Calculated properties

Crystal & Space group & Case & Theory & Remark & Result \\
\hline
Cu$_2$MnZrS$_4$ & Fmm2 & neutral Cu vacancy (V$_{Cu}$), supercell of 32 atoms & DFT-HSE06 & doubtful & maximum spin magnetic moment on a single atom 4.318 Bohr magnetons \\
CdSrCa3O5 & Cm & - & DFT-PBEsol & doubtful & m$_h$* (harmonic average over directions) 1.428 m₀ \\
Hf2TiV2Se10 & P-3m1 & neutral Li interstitial, 45-atom cell, from the pure elements & rVV10 & - & defect formation enthalpy ΔH$_f$ -1.67 eV \\
MoBrCl$_3$ & C2/m & - & rVV10 & - & bulk modulus 23 GPa \\
InAl$_2$BN$_4$ & P$\bar{4}$2m & neutral Li in an interstitial position (Li$_{i}$), 64-atom simulation cell, with respect to the elemental phases & DFT-HSE06 & doubtful: it includes the strain energy of another functional's geometry & defect formation enthalpy ΔH$_f$ 1.42 eV \\
Cu2CdSiTe4 & Aem2 & - & OFR2 & - & near-Fermi-level density of states (DOS, window half-width ≈ 0.4 eV) 0.268 states/eV per atom \\
Sc$_4$WRu$_5$ & P4/mmm & (101) surface plane, 12.3 Å thick film & SevenNet-l3i5 (machine-learned potential) & - & surface energy σ 2.02 J/m^2 \\
ordered Mg$_{0.5}$Zn$_{0.5}$S & Pmn2$_1$ & - & DFT-HSE06 & - & calculated largest E$_g$ near the Fermi energy 3.930 eV; calculated E$_{gap}$ (HOMO-LUMO) 3.930 eV \\